PBE run on Al3SbP2 (space group #9) (remark: doubtful) finished: static dielectric constant = 12
PBE0 run on InGaP2 (space group #156), ruthenium-on-gallium substitution (site 1 of 3), substituted fraction x = 1/9 finished: calculated energy separation between the highest filled and lowest empty states = 0.000 eV
PBE run on InGaSe2, sheet (remark: doubtful) finished: ionization potential (IP) = 5.6 eV
PBEsol run on ScGaN2(100) (space group #31), 5.0 Å slab finished: E_vac − E_CBM = 2.7 eV
WC run on wurtzite magnesium telluride(10-10), 12.0 Å slab finished: ionization potential (IP) = 5.9 eV
PBE run on Al2PAs (space group #8) finished: lattice constant a = 6.876 Å, unit-cell parameter b = 3.974 Å, length of lattice vector c = 6.879 Å, mass per unit volume = 2.995 g cm⁻³, ⟨dNN⟩ = 2.410 Å, average distance d_avg from Al to the 4 nearest atoms = 2.433 Å
revPBE+D3(BJ) run on perovskite barium stannate, neutral vacancy on the barium sublattice, vs. pure elements, 40 atoms/cell finished: defect formation energy = 9.8 eV
PW91 run on rutile titanium dioxide(100) (space group #136), 11.5 Å slab finished: calculated Eg (direct) = 2.070 eV [experimental value: bulk TiO2 (rutile, P42/mnm): smallest direct gap 3.2 eV]
PBEsol run on BaNiS2(100) (space group #129), 8.7 Å slab finished: calculated energy band gap = 0.0 eV
PBE run on tungsten sulfoselenide (space group #12), freestanding sheet, 1-layer (remark: doubtful: it includes the strain energy of another functional's geometry) finished: formation energy from the elements = -0.7 eV per atom
HSE06@PBE run on Li2LuCl5(100) (space group #87), 8.1 Å slab finished: calculated energy band gap = 5.2 eV
HSE06@PBE run on Pb3S2Se (space group I4/mmm), (110) surface, 9.1 Å film finished: ionization potential (IP) = 4.8 eV